crystal; space group; functional; enthalpy of formation [eV per atom]
Cs₂MnI₆; Fm3̄m, No. 225; MS1; -1.1